CrSbF6 (R-3, No. 148) was studied in DD-r²SCANH, where its largest atomic spin magnetic moment equals 2.617 μB. Within DFT-PBEsol, SrIrO6I (P312, No. 149) is found to have a theoretical VBM–CBM gap of 0.7 eV. barium aluminum tantalate (Fm-3m, No. 225) was studied in DFT (r2SCAN), where its average electron effective mass equals 0.93 m_e. Sc2B3C (Imm2, No. 44) was studied in DFT (r2SCAN), where its DOS near EF (about ±0.2 eV) equals 0.212 states/eV per atom. RbBa2AgBr6 (R3, No. 146) was studied in DFT-PBEsol, where its Hill-averaged shear modulus GH equals 4.15 GPa, its Hill Young's modulus EH equals 11.65 GPa, its elastic constant C11 equals 28.22 GPa, its elastic constant C12 equals 20.43 GPa and its elastic constant C13 equals 16.60 GPa. SrCu2In5 (C2/m, No. 12) was studied in MACE-MPA-0 (machine-learned potential), where its volume per atom equals 24 A^3/atom. Ta3Nb2Rh (P4/mmm, No. 123) was studied in SevenNet-l3i5 (machine-learned potential), where its Hill-averaged shear modulus GH equals 38.27 GPa, its Hill Young's modulus EH equals 108.2 GPa, its elastic constant C11 equals 267.4 GPa, its elastic constant C12 equals 192.6 GPa, its elastic constant C13 equals 183.3 GPa and its elastic constant C33 equals 241.6 GPa. Na2SiN2 (C2/m) was studied in DFT-PBEsol (remark: doubtful: it relaxed to a cell whose proportions differ from the given one's by over 8%), where its Hill-averaged shear modulus GH equals 12.49 GPa, its Hill Young's modulus EH equals 34.13 GPa and its polycrystalline Poisson's ratio ν (Hill average) equals 0.366.